{"formula": "Ni₂AgSi(110) surface", "sg": "#123", "case": "9.7 Å thin film", "xc": "SevenNet-l3i5 (machine-learned potential)", "surface energy [J/m2]": 1.1}
{"formula": "D0c Pt₃Al", "case": "Ti-on-Al substitution, sublattice concentration 1/8", "xc": "r²SCAN+D3(BJ)-ATM", "substitution energy [eV]": -0.8}
{"formula": "MnAu₄Ag(101) surface", "sg": "#123", "case": "9.4 Å thin film", "xc": "LDA (VWN)", "remark": "not the ground state; doubtful: it includes the strain energy of another functional's geometry", "surface energy [J/m2]": 1.6}
{"formula": "CaOCl", "case": "neutral Cl vacancy in a sheet, 24-atom cell", "xc": "DFT-PBEsol", "net spin moment of the cell [μB]": 1, "largest spin moment on one atom [μB]": 0.464}
{"formula": "CoB₂SnO₆", "sg": "#148", "case": "N-on-O substitution, sublattice concentration 1/18", "xc": "DFT-r2SCAN", "lattice constant a [Å]": 4.722, "lattice constant c [Å]": 14.88, "mean distance from the doped site to its nearest neighbour [Å]": 1.445, "change in volume per atom [%]": -0.134}
{"formula": "ordered Sn₀.₇₅Ge₀.₂₅O₂", "sg": "#71", "xc": "DFT-PBEsol", "calculated band gap [eV]": 0.9}
{"formula": "In2Al5GaTe3SeS4", "sg": "Cm", "xc": "r²SCAN+D4", "remark": "doubtful: it includes the strain energy of another functional's geometry", "energy of formation [eV/atom]": -0.7}
{"formula": "AgCuF₃", "sg": "#62", "xc": "DFT-PBEsol", "remark": "doubtful", "net moment [μB/atom]": 0.2}